Compound & Space group & Case & Method & Remark & WF [eV] \\
\hline
ordered CoIn₀.₂Al₀.₈ & P4/mmm & (110) surface plane, film thickness 6.0 Å & DFT (LDA) & - & 4.90 \\
MgLaPd & P-62m & (10-10) surface, 19.8 Å film & hybrid DFT (HSE06) & - & 2.72 \\
Hf2Pt3Pd & P4mm & (110) surface, 7.2 Å film & hybrid DFT (HSE06) & - & 4.37 \\
AuMg₃Pd₂Sc₃ & - & (101̄0) thin film, ~12 Å thick, indexed on the ordered crystal's axes, outermost Mg replaced by Ca & DFT (PBEsol) & - & 3.28 \\
Fe₄Mo & I4/m & (110) surface plane, film thickness 4.5 Å & DFT (r2SCAN) & doubtful & 3.99 \\
LaNbOP & P4/nmm & (100) surface plane, film thickness 10.0 Å & DFT (r2SCAN) & - & 3.37 \\
Ag₂In₂MgSr & P3̄m1 & (101̄0) surface plane, film thickness 12.3 Å & hybrid DFT (HSE06) & - & 4.08 \\
Ge₂Nb₂Ta & P4/mbm & (100) surface plane, film thickness 10.2 Å & rev-vdW-DF2 & - & 4.50 \\
MgScY & P4/nmm & (100) surface plane, film thickness 6.7 Å & v2-sregTM & - & 3.24 \\
AgMoPt₂ & P4/mmm & (110) surface plane, film thickness 3.9 Å & hybrid DFT (HSE06) & - & 4.86 \\
AgCuLa & C2/m & (001) surface plane, film thickness 11.5 Å & hybrid DFT (HSE06) & - & 3.63 \\
In₃Ir₂ & - & (0001) thin film, roughly 11 Å in thickness, outermost In sites occupied by Cd & v2-sregTM & - & 3.92 \\